First-principles data

Task: estimate the r²SCAN-D4//ωB97X-D3(BJ) result for gaseous TeMe2 (name: dimethyltellurium) (remark: not checked against measurements; the ion is at best metastable).
Answer: adiabatic electron affinity -0.27 eV and anion vertical detachment energy 0.46 eV

Task: estimate the r²SCAN-D4//ωB97X-D3(BJ) result for gaseous NiF (name: nickel monofluoride) (remark: not checked against measurements; an electronic state is unsure; a ground state's spin is unsure).
Answer: adiabatic electron affinity 1.64 eV

Q: What does ωB97M-V//ωB97X-D3(BJ) give for gaseous InBr2(CO) (name: dibromo(carbonyl)indium) (remark: not checked against measurements)?
A: The adiabatic electron affinity is 3.25 eV.

Task: estimate the ωB97M-V//ωB97X-D3(BJ) result for gaseous Mn(CO) (name: carbonylmanganese) (remark: not checked against measurements; spin-contaminated).
Answer: adiabatic electron affinity 0.16 eV and anion vertical detachment energy 1.12 eV

Task: estimate the CCSD(T)//ωB97X-D3(BJ) result for gaseous MeSO3H (name: methanesulfonic acid) (remark: not checked against measurements).
Answer: adiabatic electron affinity (the anion is in loosely held pieces) 0.10 eV and anion vertical detachment energy (the anion is in loosely held pieces) 4.06 eV

Q: What does PBE0-D3(BJ)//ωB97X-D3(BJ) give for gaseous ZnPh2 (name: diphenylzinc) (remark: not checked against measurements; the ion is at best metastable)?
A: The adiabatic electron affinity is 0.01 eV and the anion vertical detachment energy is 0.97 eV.

Q: What does ωB97M-V//ωB97X-D3(BJ) give for gaseous Hf(OtBu)4 (name: tetrakis(tert-butoxo)hafnium) (remark: not checked against measurements; the ion is at best metastable)?
A: The adiabatic electron affinity is -0.60 eV and the anion vertical detachment energy is 1.52 eV.

Q: What does r²SCAN-D4//ωB97X-D3(BJ) give for gaseous BS (name: boron monosulfide) (remark: this method's mean absolute error is over its lab check's limit)?
A: The adiabatic electron affinity is 2.05 eV.

Task: estimate the B2GP-PLYP-D3(BJ)//ωB97X-D3(BJ) result for gaseous CoCp(PH3) (name: (cyclopentadienyl)(phosphine)cobalt) (remark: not checked against measurements; spin-contaminated; an electronic state is unsure).
Answer: adiabatic electron affinity -0.49 eV and anion vertical detachment energy -0.16 eV

Task: estimate the PBE0-D3(BJ)//ωB97X-D3(BJ) result for gaseous GeMe3(OPh) (name: trimethyl(phenoxy)germane) (remark: not checked against measurements; the ion is at best metastable).
Answer: adiabatic electron affinity -0.54 eV and anion vertical detachment energy 2.07 eV

Task: estimate the CCSD(T)//ωB97X-D3(BJ) result for gaseous GaMe2(NHMe) (name: dimethyl(methylamido)gallium) (remark: not checked against measurements; the ion is at best metastable).
Answer: adiabatic electron affinity -0.27 eV and anion vertical detachment energy 0.51 eV

Q: What does ωB97M-V//ωB97X-D3(BJ) give for gaseous Ge(allyl)Cl2 (name: (allyl)dichlorogermanium) (remark: not checked against measurements)?
A: The adiabatic electron affinity is 3.08 eV.

Q: What does ωB97M-V//ωB97X-D3(BJ) give for gaseous SiF2ClI (name: chlorodifluoroiodosilane) (remark: not checked against measurements)?
A: The adiabatic electron affinity is 0.98 eV and the anion vertical detachment energy is 2.74 eV.

Task: estimate the ωB97M-V//ωB97X-D3(BJ) result for gaseous Ti(allyl)Cl2 (name: (allyl)dichlorotitanium) (remark: not checked against measurements; a ground state's spin is unsure).
Answer: adiabatic electron affinity 1.48 eV

Task: estimate the ωB97M-V//ωB97X-D3(BJ) result for gaseous CoCp(NH3) (name: ammine(cyclopentadienyl)cobalt) (remark: not checked against measurements; a structure keeps a stray imaginary mode; the ion is at best metastable; a dipole-bound anion wouldn't show in this basis).
Answer: adiabatic electron affinity (the anion is in loosely held pieces) -0.50 eV

Task: estimate the r²SCAN-D4//ωB97X-D3(BJ) result for gaseous TaMeCl3 (name: trichloro(methyl)tantalum) (remark: not checked against measurements; a ground state's spin is unsure).
Answer: adiabatic electron affinity 1.29 eV and anion vertical detachment energy 1.76 eV

Q: What does B2GP-PLYP-D3(BJ)//ωB97X-D3(BJ) give for gaseous SiHMe2 (name: hydridodimethylsilicon)?
A: The adiabatic electron affinity is 0.83 eV.

Q: What does r²SCAN-D4//ωB97X-D3(BJ) give for gaseous GeH3(OtBu) (name: (tert-butoxy)germane) (remark: not checked against measurements; the ion is at best metastable)?
A: The adiabatic electron affinity is -0.45 eV and the anion vertical detachment energy is 1.26 eV.

Q: What does PBE0-D3(BJ)//ωB97X-D3(BJ) give for gaseous CHF2CHF2 (name: 1,1,2,2-tetrafluoroethane) (remark: not checked against measurements; the ion is at best metastable)?
A: The adiabatic electron affinity (the anion is in loosely held pieces) is -0.44 eV and the anion vertical detachment energy (the anion is in loosely held pieces) is 4.20 eV.

Q: What does r²SCAN-D4//ωB97X-D3(BJ) give for gaseous SiF4 (name: silicon tetrafluoride) (remark: this method's mean absolute error is over its lab check's limit; the ion is at best metastable)?
A: The adiabatic electron affinity is -0.21 eV.

Q: What does B2GP-PLYP-D3(BJ)//ωB97X-D3(BJ) give for gaseous HfF (name: hafnium monofluoride) (remark: not checked against measurements; more diffuse functions might bind the anion more; the ion is at best metastable)?
A: The adiabatic electron affinity is 0.04 eV.

Q: What does B2GP-PLYP-D3(BJ)//ωB97X-D3(BJ) give for gaseous SiH3Br (name: bromosilane) (remark: not checked against measurements; the ion is at best metastable)?
A: The adiabatic electron affinity is -0.07 eV and the anion vertical detachment energy is 1.95 eV.

Task: estimate the ωB97M-V//ωB97X-D3(BJ) result for gaseous BCl2(OH) (name: dichloro(hydroxy)borane) (remark: not checked against measurements; the ion is at best metastable).
Answer: adiabatic electron affinity -0.35 eV and anion vertical detachment energy 1.08 eV

Task: estimate the ωB97M-V//ωB97X-D3(BJ) result for gaseous Hacac (name: acetylacetone (enol)) (remark: more diffuse functions might bind the anion more; the ion is at best metastable; a dipole-bound anion wouldn't show in this basis).
Answer: adiabatic electron affinity -0.19 eV